the reaction Rh(C2H4)2(acac)* → Rh(C2H4)(acac)* + C2H4* on Rh(111) precovered with 5.1 C2H5 per nm² (1.57 nm² cell, acac: acetylacetonate) was studied in harmonic transition-state theory on r2SCAN+rVV10//rev-vdW-DF2 (remark: the same calculation in rev-vdW-DF2 missed its lab check on clean surfaces' barriers; the barrier may be too high, as the path starts above the reactants' lowest state; no saddle, and the path may rise further; the slab's lower magnetic state isn't used; may be too fast, as any rise to the separated fragments isn't counted), where its lg(k_fwd/s⁻¹) at 200 °C equals -0.3, its lg(k_fwd/s⁻¹) at 300 °C equals 1.9, its lg(k_fwd/s⁻¹) at 400 °C equals 3.4 and its log10 of the unblocked reaction probability per gas-surface encounter at 300 °C (no blocking by the layer) equals -9.5.